Calculated properties

Crystal	Case	Method	Mean travel of the anions relative to the cations [Å]	Effective charge of an anion over its travel [e]
polar orthorhombic (Pca21) ZrO2 with Si on 6.25% of the cation sites and uncompensated vacancies on 1.56% of the O sites	stress-free, one quasi-random Zr30Si2O63 cell, uniform polarization reversal through the tetragonal structure	r2SCAN+rVV10	0.462	-1.96
polar orthorhombic Hf0.5Zr0.5O2 (space group 29) with a cation-site Ti fraction of 6.25%	(001) layer under equibiaxial strain of -2%, one Hf15Zr15Ti2O64 special quasi-random cell, domain-wall-free switching with interchange of spacer and polar sublayers	r2SCAN+rVV10	0.608	-2.04
polar orthorhombic (Pca21) ZrO2 with Ge on 12.5% of the cation sites, with the dopants clustered on neighbouring sites	stress-free, Zr28Ge4O64 cell, uniform polarization reversal through the tetragonal structure	r2SCAN+rVV10	0.400	-1.92
ZrO2 in the polar orthorhombic Pca2_1 structure with Y replacing 6.25% of the cations and O vacancies on 1.56% (compensating) and 3.12% (uncompensated) of the O sites	unstressed, one Zr30Y2O61 SQS, uniform polarization inversion, SA-type oxygen displacement across the cation planes, Pbcm structure on the path	r2SCAN+rVV10	0.745	-2.00
polar orthorhombic Hf0.5Zr0.5O2 (space group 29) with a cation-site Ce fraction of 6.25%	unstressed, one Hf15Zr15Ce2O64 SQS, uniform polarization inversion, SA-type oxygen displacement across the cation planes, Pbcm structure on the path	r2SCAN+rVV10	0.712	-2.04
ZrO2:Be (Pca2₁, 3.12% cation-site substitution, 1.56% of O sites vacant for charge balance)	unstressed, one Zr31BeO63 SQS, uniform polarization inversion, polar → tetragonal → reversed polar	r2SCAN+rVV10	0.537	-1.98
polar orthorhombic (Pca21) ZrO2 with Ce on 18.8% of the cation sites	stress-free, one quasi-random Zr26Ce6O64 cell, uniform polarization reversal with oxygen crossing the cation planes, through Pbcm	r2SCAN+rVV10	0.813	-2.03
(Zn, Si)-codoped w-AlN with Zn on 25% and Si on 25% of cation sites	0 GPa, one Al24Zn12Si12N48 quasirandom supercell, spatially uniform +P to −P switching through P6_3/mmc	r2SCAN+rVV10	1.221	-2.96